First-principles data

CuPdSc2 (Fm-3m, No. 225), neutral scandium vacancy defect, 32-atom cell
functional: r2SCAN meta-GGA
DOS within ~0.4 eV of E_F: 0.666 states/eV per atom

Zr5Ge3 (P6_3/mcm, No. 193)
functional: HSE12s
DOS within ~0.4 eV of E_F: 0.384 states/eV per atom

zeta-Fe2N-type CV2
functional: DFT-LDA
DOS within ~0.4 eV of E_F: 0.683 states/eV per atom

Sn4Pt3 (R-3m, No. 166)
functional: SCAN
DOS within ~0.4 eV of E_F: 0.307 states/eV per atom